Simulation summary

| crystal | case | theory | remark | segregation energy from substitutional solution in the CoSi₂ bulk (negative when the solute is bound) [eV] |
|---|---|---|---|---|
| Cl on a Si site at the Σ5 (310)[001] symmetric tilt grain boundary of CaF2-type CoSi₂ | substituting for Si 0.2 Å from the boundary plane, one solute atom per 0.89 nm² | r2SCAN | not checked against measurements | -0.81 |